Computed values

Calculations on Ba$_{2}$Pd$_{4}$Sn$_{3}$As in P$\bar{4}$m2 with r²SCAN yield a plasma frequency of 3.70 eV, a rms Fermi velocity of 5.05 ×10⁵ m/s, a resistivity times mean free path of 19.8 ×10⁻¹⁶ Ω m², a lowest plasma frequency of 2.26 eV, a highest plasma frequency of 4.24 eV and a resistivity times mean free path along best axis of 14.8 ×10⁻¹⁶ Ω m².
With r²SCAN, we obtain for In3GaSn2 in Cmmm a mean Bader basin volume (In) of 26.8 Å³, a mean Bader basin volume (Ga) of 20.5 Å³ and a mean Bader basin volume (Sn) of 29.8 Å³.